Simulation summary

When As2 Co2 Mn1 (space group P-3m1, #164) is calculated with PBEsol+DMFT, the maximum long-time d-shell magnetic moment in the paramagnetic phase is 3.426 μB and the largest instantaneous d-electron local moment is 3.606 μB.
When a (11-20)-oriented surface of As1 Cu1 Mg1 (space group P6_3mc, #186) (film thickness 8.2 Å) is calculated with HSE06, the E_vac − E_CBM is 3.80 eV.
When Al_{Sn} in Ge6 Sn1 (space group P-1, #2) (1 out of 4) is calculated with HSE06, the theoretical largest eigenvalue gap in the neighborhood of the Fermi level is 0.223 eV and the theoretical energy of the lowest unoccupied state relative to the highest occupied state is 0.000 eV.
We ran r²SCAN+SOC on Co1 P1 Rh1 (space group P4/nmm, #129) and found that its electronic DOS in a window of about ±0.2 eV centered on the Fermi energy is 0.750 states/eV per atom.
When Cd_{Tl} in Ag1 Cl6 Pd1 Tl2 (space group I4/m, #87) (1 out of 6) is calculated with r2SCAN, the ΔE_sub is -0.01 eV.
We ran r2SCAN on Li_{Mn}^× in Li2 Mn1 S4 Sc1 (space group P2/m, #10) (supercell size: 32 atoms, reference: pure elements) and found that its defect formation enthalpy ΔHf is 0.16 eV.
We ran r²SCAN+SOC on a (101)-oriented surface of Mo3 Nb2 Ti1 (space group P4/mmm, #123) (film thickness 12.0 Å) and found that its electronic DOS in a window of about ±0.2 eV centered on the Fermi energy is 1.033 states/eV per atom.
We ran HSE06 on the (001) surface of AuAg (space group Pmma) (5.0 Å film) and found that its electronic DOS in a window of about ±0.2 eV centered on the Fermi energy is 0.244 states/eV per atom.
We ran r2SCAN on Ag1 Cu3 In4 Te8 (space group Cm, #8) and found that its D_calc is 5.885 g/cm3, its ⟨dNN⟩ is 2.656 Å, its cell parameter a is 12.55 Å, its lattice constant b is 8.963 Å, its unit cell dimension c is 8.924 Å and its β angle of the conventional unit cell is 90.01 degrees.
When Hf1 Pt2 Se6 Te2 Ti1 (space group P1, #1) is calculated with PBEsol+DMFT, the maximum long-time d-shell magnetic moment in the paramagnetic phase is 0.041 μB, the largest instantaneous d-electron local moment is 1.511 μB and the ratio of the quasiparticle effective mass to the band mass is 1.020.
We ran rev-vdW-DF2 on Mo3 Ta4 (space group P6/mmm, #191) (remark: doubtful: it includes the strain energy of another functional's geometry) and found that its formation energy from the elements is 0.00 eV per atom.
When a (001)-oriented surface of Cu6 Fe1 Pd5 (space group Immm, #71) (film thickness 5.7 Å) is calculated with MACE-MPA-0 (machine-learned potential), the surface energy is 1.31 J/m^2.
We ran PBEsol on a (110)-oriented surface of Al2 Ge1 Se1 (space group I-42d, #122) (film thickness 10.1 Å) and found that its surface energy is 0.68 J/m^2.
When a sheet of Ge2SeTe (space group Pmc21) (1 layer) is calculated with HSE06, the theoretical energy gap is 1.27 eV.
When Va_{In}^× in Al2 Ga1 In1 O6 (space group R-3, #148) (40-atom host supercell) is calculated with B1WC, the theoretical largest eigenvalue gap in the neighborhood of the Fermi level is 3.659 eV, the theoretical energy of the lowest unoccupied state relative to the highest occupied state is 0.000 eV, the net μ_spin per cell is 3 μB and the largest local spin magnetic moment μ_spin is 0.317 μB.
When a (0001) film of Fe6 Ge4 Mg1 (slab thickness of about 13 Å, indexed in the ordered cell, Ge atoms nearest the surface replaced with Sn) is calculated with PBEsol+DMFT, the theoretical energy gap is 0.00 eV.
When a (11-20)-oriented surface of Mo1 Ta2 (space group P-3m1, #164) (film thickness 9.1 Å) is calculated with LDA, the electronic DOS in a window of about ±0.2 eV centered on the Fermi energy is 0.965 states/eV per atom.
We ran r2SCAN on Va_{Zn}^× (8-fold site) in Al1 Ca2 Ga4 Zn3 (space group P-4m2, #115) (30-atom host supercell) and found that its average outward breathing displacement of the defect's nearest neighbours is -0.060 Å and its displacement d_max of the most displaced host atom is 0.126 Å.
We ran HSE06 on a (10-10)-oriented surface of O8 Si1 Sr1 V2 (space group P-3, #147) (film thickness 4.6 Å) and found that its theoretical energy gap is 3.70 eV.
We ran PET-OMAD-S (machine-learned potential) on Ba4Mg4Ag4Al3Ga (space group R3m) and found that its elastic modulus C44 is 7.00 GPa, its highest Γ-point phonon frequency of the simulation cell is 313.7 cm⁻¹, its energy of mixing ΔE_mix (reference states: BaMgAgGa and BaMgAgAl, both in space group R3m) is 0.157 meV/atom, its VRH Poisson's ratio is 0.305, its longitudinal sound speed in the polycrystalline material is 3.407 km s⁻¹ and its transverse sound velocity vt of the polycrystalline aggregate is 1.804 km s⁻¹.
When a (010)-oriented surface of K2 Li2 S4 Th1 (space group C2/m, #12) (film thickness 8.2 Å) is calculated with r2SCAN, the surface energy is 0.78 J/m^2.
When Va_{Na}^× in a sheet of Hf1 I6 Na2 (36-atom host supercell) is calculated with optB88-vdW, the net μ_spin per cell is 0.994 μB and the largest local spin magnetic moment μ_spin is 0.118 μB.
We ran rVV10 on Br substituting for Se in Mo2S2SeTe (space group P-6m2) (1 in 6) and found that its theoretical energy of the lowest unoccupied state relative to the highest occupied state is 0.000 eV.
We ran r2SCAN on Va_{Ni}^× (site 1 of 2) in Al5 Nb1 Ni4 (space group P4/mmm, #123) (supercell size: 40 atoms, reference: pure elements) and found that its defect formation enthalpy ΔHf is 1.17 eV.
We ran HSE06 on Cs2Li2TiSe4 (space group C222) and found that its D_calc is 3.830 g/cm3, its ⟨dNN⟩ is 2.723 Å, its cell parameter a is 6.290 Å, its lattice constant b is 14.17 Å, its unit cell dimension c is 6.259 Å and its Cs–neighbour distance averaged over the 14 closest atoms is 3.994 Å.
We ran r²SCAN+SOC on PbSnPo2 (space group R-3m) (remark: doubtful: the gap is so narrow that the bands may be crossed or inverted) and found that its theoretical energy gap is 0.09 eV.
When Cr_{La}^× in Cr1 F6 La1 (space group Fm-3m, #225) (supercell size: 32 atoms, reference: pure elements) is calculated with r2SCAN, the defect formation enthalpy ΔHf is 8.12 eV.
We ran MS1 on Hf2Ta3Sb4 (space group Cm) and found that its electronic DOS in a window of about ±0.4 eV centered on the Fermi energy is 0.579 states/eV per atom.
When a (111) film of Fe1 Ga6 Y2 (slab thickness of about 15 Å, indexed in the ordered cell, Ga atoms nearest the surface replaced with Zn) is calculated with r2SCAN, the theoretical energy gap is 0.00 eV.
When a (110)-oriented surface of Pb3 Se2 Te1 (space group P2/m, #10) (film thickness 3.8 Å) is calculated with mBEEF (remark: doubtful: it includes the strain energy of another functional's geometry), the surface energy is 0.38 J/m^2.
We ran PBEsol on a neutral Pb-on-Fe antisite in LiFePb2O6 (space group R3) (40-atom cell, from the pure elements) and found that its defect formation enthalpy ΔHf is 2.47 eV.
We ran HSE06 on a (100)-oriented surface of Ge1 V5 (space group Cmmm, #65) (film thickness 10.3 Å) and found that its theoretical energy gap is 0.00 eV.